{"compound": "LiCu3O8", "space_group": "Amm2, no. 38", "method": "DFT-PBE", "electronic DOS in a window of about ±0.4 eV centered on the Fermi energy [states/eV per atom]": 0.677}
{"compound": "rock-salt PbS", "method": "rev-vdW-DF2", "total energy with respect to the Cmcm structure [meV/atom]": -36.32}
{"compound": "zinc-blende SiGe", "space_group": "F-43m", "system": "+1.5% biaxial strain in the (001) plane", "method": "DFT-r2SCAN", "lowest zone-center optical phonon frequency (negative if imaginary) [1/cm]": 406.9}
{"compound": "Mo2NbCN2", "space_group": "Pm, no. 6", "method": "DFT-PBEsol", "volume per atom [Å³/atom]": 10.9}